Calculated properties

the gas-phase ligand exchange MoCp(CO)2(NO) + Al(CH3)3 → Mo(CH3)(CO)2(NO) + Al(CH3)2Cp by PBE0-D3(BJ)//ωB97X-D3(BJ) (ωB97X-V for some structures) (remark: not checked against measurements; the saddle lies below the separated products) -> enthalpy of the singlet transition state relative to the separated reactants at 298 K 177.1 kJ mol⁻¹
beta-Ga2O3 in C2/m, Ti on Ga's site next to a vacancy of O, on the Ga site with 6 O neighbours at a mean 2.00 Å and the O site with 3 Ga neighbours at a mean 1.87 Å, net spin 1 μB at charge +2 and 0 μB at charge +1, in a metastable form at charge +2 by HISS (remark: one charge is never the lowest (negative U); the pair isn't bound at some charges; such values missed their lab check) -> vertical optical emission energy, conduction band to defect, charge +2 before capture 1.49 eV, optical ionization energy (vertical) for electron detrapping from charge +1 4.49 eV